Computed values

Ta2NbCN2 [Imm2] by SevenNet-0 (machine-learned potential) => K0 255 GPa